Calculated properties

Within r2SCAN, Ag2Ba2SO3 (space group Fmmm) (remark: doubtful: the cell and its end members may not have kept one structure) is found to have a formation energy referenced to the P4/mmm phases of BaAgO2 and BaAgS2 of 133.5 meV/atom.
Within MACE-MPA-0 (machine-learned potential), Ag2Ba2S3O (space group Fmmm) (remark: doubtful: the cell and its end members may not have kept one structure) is found to have a formation energy referenced to the P4/mmm phases of BaAgO2 and BaAgS2 of 54.37 meV/atom.